Compound & Symmetry & System & Theory & Remark & Result \\
\hline
wz-GaN with Si and compensating vacancies on 12.5% and 4.17% of the cation lattice sites, respectively & - & stress-free, one quasi-random Ga40Si6N48 cell, lowest unconstrained path found for polarization reversal in 48 formula units & DFT-LDA & not checked against measurements & switching barrier 99.1 meV per formula unit \\
amorphous Al2O3 with 7.2 OH/nm² & - & reaction [C2H5O]* + Mo(PhEt)2 → [C2H5O]Mo(PhEt)* + PhEt (Mo(PhEt)2 = bis(ethylbenzene)molybdenum) at a full inhibitor layer of ethanol (bound by EtOH + OH* → C2H5O* + H2O; 5.4 per nm²), less one molecule per cell,, 1.11 nm² cell & HSE06-D3(BJ)//r2SCAN+rVV10 & not checked against measurements; one patch of a glass that a learned potential made; the separated products may be too high; the slab has a lower form & reaction energy (from the separated reactants to the separated products) 1.98 eV \\
diamond-cubic Ge & Fd-3m & N on Ge's site next to Si on Ge's site, net spin 0 μB at charge +1 and 1 μB at charge 0 & r2SCAN + one-dimensional multiphonon theory with HSE06 coupling & one charge would lose its carrier to a band; the carrier changes its orbital on the way; such values missed their lab check badly, and real capture can be far faster & direct multiphonon capture cross-section at 300 K (hole capture at charge 0) 5.3e-18 cm² \\
Σ13 (510)[001] symmetric tilt grain boundary in CsCl-type RuAl & - & - & PBEsol + Landauer transport & the same calculation in r2SCAN missed its lab check on pure metals' clean boundaries; its magnetic state is unsure & specific resistance of one spin channel alone (spin up) 1.23 fΩ m²; specific resistance of one spin channel alone (spin down) 1.20 fΩ m² \\
SiH3OC(CF3)(CHC(CF3)(O))_ad → hfac_ad + SiH3_ad at the copper (111) surface & - & hfac: hexafluoroacetylacetonate & harmonic transition-state theory on RPBE//rev-vdW-DF2 & it probably has a faster way to split; the reactant is unbound in this method, so this means little & log10 of the forward rate constant in s⁻¹ (200 °C) 13.0; log10 of the forward rate constant in s⁻¹ (300 °C) 13.1; log10 of the forward rate constant in s⁻¹ (400 °C) 13.1 \\
the gas-phase dissociative ionization e⁻ + WF4 → WF3⁺ + F + 2 e⁻ & - & - & ωB97M-V//ωB97X-D3(BJ) & not checked against measurements; a ground state's spin is unsure; spin-contaminated & thermochemical threshold energy at 0 K 13.88 eV \\
peroxide defect formed by hole self-trapping (charge state +2) in amorphous In-Ga-Zn-O (In:Ga:Zn = 4:1:1) & - & on atoms within a few Å of an O site at the top of the valence band, originally bonded to Zn at 2.01 Å, Zn at 2.02 Å, In at 2.13 Å, In at 2.27 Å & r²SCAN & a learned potential made the glass; not checked against measurements, and a related check on crystals missed; one site in one model & transition level below conduction band (+2/0) 1.00 eV; transition level above valence band (+2/0) 0.06 eV \\
HfF4(100) & - & reaction Hf(hfac)4* → Hf vacancy + Hf(hfac)4(g) at a top Hf atom (originally bonded to 6 F), 1.52 nm² cell & rev-vdW-DF2//r2SCAN+rVV10 & not checked against measurements; a state may be metastable; crowded by its periodic images & desorption energy of the etch product 0.82 eV \\
the gas-phase reaction Si2H6 → SiH3SiH + H2 & - & - & r2SCAN-D4//PBE0-D3(BJ) & not checked against measurements; the program warned about an electronic state & reaction enthalpy at 298 K 247.1 kJ/mol \\
gaseous Te(iPr) & - & name: isopropyltellurium & ωB97M-V without VV10//ωB97X-D3(BJ) & not checked against measurements; a structure keeps a stray imaginary mode & mean static electronic polarizability 11.9 Å³ \\
Mo(110), with half a layer of O in threefold hollows (2×1) & - & C atom (bonded to H, 2 C and Ru; one of 6 alike) of intact adsorbed (benzene)(1,3-cyclohexadiene)ruthenium, coverage 0.89 per nm² & r2SCAN ΔSCF on r2SCAN+rVV10 geometries & not checked against measurements; partly dissociated, with a bond stretched by over 18%; at best metastable, as a reacted form is lower & core-level C 1s binding-energy shift (relative to C bonded to H, 2 C and Ru in gaseous Ru(C6H6)(chd), 1.42, 1.43 and 2.13 Å from its heavy neighbours, after adding the adsorbate-free surface's work function) -0.34 eV; initial-state part of the C 1s shift (relative to C bonded to H, 2 C and Ru in gaseous Ru(C6H6)(chd), 1.42, 1.43 and 2.13 Å from its heavy neighbours, after adding the adsorbate-free surface's work function) 1.65 eV; final-state (screening) part of the C 1s shift (relative to C bonded to H, 2 C and Ru in gaseous Ru(C6H6)(chd), 1.42, 1.43 and 2.13 Å from its heavy neighbours, after adding the adsorbate-free surface's work function) -1.99 eV \\
an O vacancy near the interface of SiO2 on the polar faces of 4H-SiC & - & 4.0 Å into the amorphous SiO2 from interface 1, the Si face, (0001), of 4H-SiC against SiO2, at a site bonded to 2 Si & r²SCAN & one site in one model; shallow levels aren't counted & stable charge across the gap of 4H-SiC 0.00 e \\
Al(acac)(CH3)2(ads) on Ru(10-11) & - & acac: acetylacetonate & RPBE//rev-vdW-DF2 & the same calculation in rev-vdW-DF2 missed its lab check & adsorption energy (negative if bound) -0.41 eV; formation energy (against Al(s), CH4(g), H2O(g) and H2(g)) 5.38 eV \\
amorphous 1:4:1 indium-gallium-zinc oxide & - & Ga atom (bonded to 4 O at 1.82 to 1.93 Å), defect-free, quenched sample 1 & r²SCAN & such values missed their lab check; a learned potential made the glass & quadrupole coupling C_Q of ⁷¹Ga 10.2 MHz; field-gradient asymmetry η 0.72 \\
AlAs & F-43m, No. 216 & in shear on (111) along [1-10], other stresses relaxed & GGA-PBEsol & - & true shear stress (at 1.4% shear strain) 0.45 GPa; true shear stress (at 3.5% shear strain) 1.11 GPa; true shear stress (at 7% shear strain) 2.16 GPa; true shear stress (at 10.5% shear strain) 3.11 GPa; true shear stress (at 14% shear strain) 3.93 GPa; true shear stress (at 17.5% shear strain) 4.60 GPa \\
3-atom bismuth nucleus on the surface of monolayer MoS2 & - & unreacted with the surface & r2SCAN+rVV10 & this method missed its lab check & energy of the heaped or upright form less the flat-lying form 1.17 eV \\